| crystal | case | functional | remark | electron barrier Φ_e at the interface with negative bound polarization charge [eV] | n-type SBH (polarization into the interface) [eV] | hole Schottky barrier height with polarization pointing away from the interface [eV] | φ_Bp at the interface where P points from the film into the electrode [eV] |
|---|---|---|---|---|---|---|---|
| wurtzite Al₀.₆₇Sc₀.₃₃N(0001) thin-film capacitor with its top and bottom Ta(111) electrodes shorted together | 8 cation planes thick, ordered alloy with zigzag chains of the rarer cation, bcc Ta strained to fit the film, single domain | RPBE on r2SCAN+rVV10 geometries | the same calculation in HSE06 missed its lab check; the electrode is strained by up to 5.3%; an electrode reconstructed; an interface reacted | 0.92 | 0.48 | 1.87 | 2.31 |
| ferroelectric Pca2_1 Hf₀.₅Zr₀.₅O₂(001) film sandwiched between Ti-terminated TiN(111) electrodes under short-circuit conditions | 8 cation planes thick, ordered alloy, rock-salt TiN strained to fit the film, abrupt single-domain model, polarization counted from cubic fluorite, with 1/2 O removed for each outermost cation at its top interface, polarized away from the top interface | spin-polarized r2SCAN+rVV10 on geometries relaxed without spin | the same calculation in HSE06 missed its lab check; the film became distorted at an interface | 1.02 | 0.50 | 3.56 | 4.07 |
| polar orthorhombic Hf₀.₅Zr₀.₅O₂(001) thin film (space group Pca2_1) with silicon-terminated CoSi₂(001) top and bottom electrodes shorted together | abrupt-interface monodomain model, ordered alloy, film thickness of 8 cation sheets, CoSi₂ in the fluorite structure epitaxially strained to the film, P vs. cubic fluorite | LDA on r2SCAN+rVV10 geometries | the same calculation in HSE06 missed its lab check; the electrode is strained by up to 5.1% | 1.24 | 1.17 | 2.73 | 2.79 |
| a shorted capacitor of wurtzite GaN (0001) between C-ended TiC(111) electrodes | 8 cation planes thick, rock-salt TiC strained to fit the film, single domain | PBEsol on r2SCAN+rVV10 geometries | the same calculation in HSE06 missed its lab check; an interface reacted; a band edge is near the Fermi level in r2SCAN+rVV10, so carriers may spill into the film; in GaN, electron barriers came out too high and hole barriers too low | 0.10 | 1.60 | 1.78 | 0.27 |
| polar tetragonal (P4mm) PbTiO₃(001) slab between the (001) faces of two short-circuited platinum electrodes | 17 cation planes thick, ending in TiO2, fcc Pt strained to fit the film, abrupt single-domain model, with Hf in place of all the outermost cations at its top interface, polarized away from the top interface | PBEsol on r2SCAN+rVV10 geometries | the same calculation in HSE06 missed its lab check | 0.43 | 0.34 | 1.27 | 1.36 |
| short-circuited thin-film capacitor of (001)-oriented P4mm KNbO₃ contacted by the MoO₂ planes of two SrMoO₃(001) electrodes | KO-terminated film of 17 cation planes, cubic perovskite SrMoO₃ electrodes coherently strained to the film, sharp interfaces, monodomain | RPBE on r2SCAN+rVV10 geometries | the same calculation in HSE06 missed its lab check; sensitive to the k-mesh; carriers spilled into the film in r2SCAN+rVV10, so barriers and fields reflect a pinned band edge, not the interface | -0.01 | -0.44 | 1.65 | 2.08 |
| short-circuited thin-film capacitor of (001)-oriented P4mm BaTiO₃ contacted by the SrO planes of two SrRuO₃(001) electrodes | 17 cation planes thick, ending in TiO2, cubic perovskite SrRuO3 strained to fit the film, abrupt single-domain model, with Al in place of all the outermost cations at its top interface, polarized toward the top interface, reached by spontaneous reversal from the opposite polarity | RPBE on r2SCAN+rVV10 geometries | the same calculation in HSE06 missed its lab check; sensitive to spin | 1.11 | 1.05 | 0.80 | 0.86 |
| a shorted capacitor of polar (Pca21) Hf0.5Zr0.5O2 (111) between Ru(0001) electrodes | 6 cation planes thick, ordered alloy, hcp Ru strained to fit the film, abrupt single-domain model, polarization counted from cubic fluorite, with 1/2 O removed and 1/2 N added for each outermost cation at its top interface, polarized toward the top interface | r2SCAN+rVV10 | the same calculation in HSE06 missed its lab check | 1.78 | 1.62 | 2.81 | 2.97 |
| wurtzite ZnO(0001) thin-film capacitor with its top and bottom Pt(111) electrodes shorted together | thickness = 8 cation planes, misfit strain applied to the fcc Pt electrodes, abrupt interfaces and a single domain assumed | PBEsol with a finer k-mesh on r2SCAN+rVV10 geometries | the same calculation in HSE06 missed its lab check; carriers spilled into the film in r2SCAN+rVV10, so barriers and fields reflect a pinned band edge, not the interface | -0.38 | 0.19 | 1.09 | 0.51 |
| a shorted capacitor of polar (Pca21) ZrO2 (001) between O-ended RuO2(100) electrodes | 8 cation planes thick, rutile RuO2 strained to fit the film, abrupt single-domain model, polarization counted from cubic fluorite, polarity named as it started | r2SCAN+rVV10 | the same calculation in HSE06 missed its lab check; the film's middle turned into the tetragonal phase; an electrode reconstructed; sensitive to spin | 2.75 | 2.81 | 1.88 | 1.82 |
| wurtzite Al₀.₆₇Sc₀.₃₃N(0001) thin-film capacitor with its top and bottom Pt(111) electrodes shorted together | 8 cation planes thick, ordered alloy with zigzag chains of the rarer cation, fcc Pt strained to fit the film, abrupt single-domain model, with Si in place of all the outermost cations at its top interface, polarized away from the top interface | LDA on r2SCAN+rVV10 geometries | the same calculation in HSE06 missed its lab check | 1.39 | 1.73 | 1.26 | 0.92 |
| short-circuited Zr(0001)/wurtzite Al₀.₆₇Sc₀.₃₃N(0001)/Zr(0001) capacitor | monodomain ordered-alloy slab of 8 cation planes, minority cations forming zigzag chains, hcp Zr strained to be commensurate with the slab | PBEsol in Quantum ESPRESSO on r2SCAN+rVV10 geometries | the same calculation in HSE06 missed its lab check; an interface reacted; a band edge may be pinned at the Fermi level | 0.17 | 0.23 | 2.59 | 2.53 |
| polar o-phase (Pca21) ZrO₂ (111) layer between two grounded Cu (111) contacts | thickness 6 cation planes, fcc-Cu strained in plane to the ferroelectric, atomically sharp interfaces, monodomain, polarization with respect to the cubic fluorite phase | PBEsol with a finer k-mesh on r2SCAN+rVV10 geometries | the same calculation in HSE06 missed its lab check; the electrode is strained by up to 5.3% | 1.29 | 1.15 | 2.55 | 2.69 |
| shorted MIM structure with TaN(001) plates and a (001)-oriented Pca2_1 HfO₂ insulator | thickness: 8 cation planes, electrodes: TaN (B1) strained to the film, model: abrupt single-domain, P reference: cubic fluorite | r2SCAN+rVV10 | the same calculation in HSE06 missed its lab check; the electrode is strained by up to 6.4%; an electrode reconstructed | 1.80 | 1.05 | 3.14 | 3.88 |
| a shorted capacitor of wurtzite Al0.67Sc0.33N (0001) between Zr-ended ZrN(111) electrodes | 8 cation planes thick, ordered alloy with zigzag chains of the rarer cation, rock-salt ZrN strained to fit the film, abrupt single-domain model | LDA on r2SCAN+rVV10 geometries | the same calculation in HSE06 missed its lab check; a band edge may be pinned at the Fermi level | 0.58 | 0.18 | 2.09 | 2.49 |
| short-circuited TiN(111)/wz-AlN(0001)/TiN(111) heterostructure with each electrode terminated by its Ti plane | single-domain film of 10 cation layers, sharp interfaces, rocksalt TiN electrodes strained to the film lattice | PBEsol with a finer k-mesh on r2SCAN+rVV10 geometries | the same calculation in HSE06 missed its lab check; sensitive to spin | 1.80 | 2.12 | 2.43 | 2.11 |